Calculated properties

We ran HSE12s on FrMnBr₃ (P6₃/mmc) (remark: not the ground state) and found that its net spin moment is 1.00 Bohr magnetons per atom.
When the (11-20) surface of Fe₃Co₅ (P3m1) (3.7 Å thin film) is calculated with HSE06 hybrid DFT, the electronic density of states near the Fermi level (within about 0.2 eV) is 0.223 states/eV per atom, the spin polarization near the Fermi level is -2.83 % and the maximum local spin moment is 3.275 Bohr magnetons.